Simulation summary

DFT-r2SCAN gives Au5Zn4 intermetallic (Immm) a mean Bader effective charge Q_B of Au of -0.45 e and a mean Bader effective charge Q_B of Zn of 0.57 e.
DFT-r2SCAN gives BiC2La2 (C2/c) an ε″ (interband, 0.5 eV) of 3.6, an ε″ (interband, 0.75 eV) of 9.8, an ε″ (interband, 1 eV) of 11, an ε″ (interband, 1.25 eV) of 7.2, an ε″ (interband, 1.5 eV) of 12 and an ε″ (interband, 2 eV) of 9.9.
r2SCAN+rVV10 gives calcium lead telluride (CaPb4Te5) (I4/mmm) an electron effective mass in the ab plane of 0.17 m₀ and an effective electron mass in the c direction of 1.2 m₀.
r2SCAN+rVV10 predicts that Ra2Cu2PaSe5 (C2/m) has a calculated electronic band gap of 0.1 eV.
r2SCAN+U predicts that lithium cobalt oxide (Li3Co4O8) (R-3m) has a Néel temperature of 32 K, a mean-field ordering temperature of 48 K, a Curie–Weiss θ of 43 K, an energy width of the spin-wave spectrum of 37 meV, a highest magnon speed of 3.4 km/s and a minimum magnon velocity v_min of 0.94 km/s.
r2SCAN+U+rVV10 predicts that Cr3SeI4Cl3 (P3m1) has an electron effective mass for density of states calculations of 3.5 m₀, a N_C (300 K) of 1.6e+20 cm^-3, an energy offset of the next same-spin conduction band of 0.01 eV, a separation between E_c↑ and E_c↓ of 1.32 eV, an effective hole mass of 1.4 m₀ and a m*_DOS,h of 1.8 m₀.
DFT-r2SCAN gives tantalum aluminum carbide (Ta4AlC3) (P63/mmc) an unscreened Drude plasma energy of 3.53 eV, a minimum unscreened plasma energy over polarizations of 3.00 eV, an energy of the lowest-lying plasmon of 22.97 eV, an α_s (opaque sample) of 46 %, a daylight transmission at 10 nm thickness of 14 % and a hyperbolic window width of 0.00 eV.
r2SCAN+rVV10 predicts that FPbSbSe2 (P4/nmm) has an electron effective mass in the ab plane of 0.10 m₀ and an effective electron mass in the c direction of 15 m₀.
DFT-r2SCAN gives Sc6CuIn5 intermetallic (Cmmm) a V/N of 21 Å³/atom.
DFT-r2SCAN predicts that YScAg2 intermetallic (Fm-3m) has a formation energy from the elements of -0.3 eV/atom.
DFT-r2SCAN predicts that Tl2CuMn2Se6 (C2/m) has a V/N of 24 Å³/atom.
r2SCAN+rVV10 predicts that CsTl2InCl4 (P2/m) has a hull distance of 93 meV/atom, a crystal binding energy relative to isolated atoms of 3.05 eV/atom, a D_calc of 4.84 g/cm³ and a ΔH_f (incl. SOC) of -1.332 eV/atom.
r2SCAN+rVV10 gives SrNiBi2 intermetallic (C2/m) a wavelength of the reflectance dip of 440 nm and a dip reflectance of 33 %.
DFT-r2SCAN predicts that Ir2AgGa2 intermetallic (P4/mbm) has a principal component of the electric field gradient at the silver site of 7.50 ×10²¹ V/m², an EFG asymmetry parameter η at the Ag site of 0.00, a principal component of the electric field gradient at the gallium site of -6.76 ×10²¹ V/m², an EFG asymmetry parameter η at the Ga site of 0.63, a magnitude of e²qQ/h at the Ga site of 28.0 MHz and a Ga NQR frequency ν_NQR (highest line) of 14.9 MHz.
DFT-r2SCAN predicts that ZrTaV2Ge2 (P4mm) has a zirconium 4d occupation number per atom of 3.2, a Zr 4d-band center vs. E_F (occupied states) of -2.39 eV, a tantalum 5d occupation number per atom of 4.1, a Ta 5d-band center vs. E_F (occupied states) of -2.39 eV, a vanadium 3d occupation number per atom of 4.0 and a V 3d-band center vs. E_F (occupied states) of -1.80 eV.
DFT-HSE06 gives Ba4MgGe2N6 (Fddd) a calculated E_g (direct) of 2.89 eV and a calculated E_g^SOC of 2.83 eV.